Calculated properties

formula & symmetry & method & result \\
\hline
Ag14 F1 Pt8 & P2/m & r2SCAN meta-GGA & density 13.71 g/cm³; energy above competing phases 43 meV/atom; states at Fermi level 0.35 per eV per atom \\
RbZn2GaS4 & C2/c & HSE06 hybrid DFT & calculated least direct gap 3.52 eV \\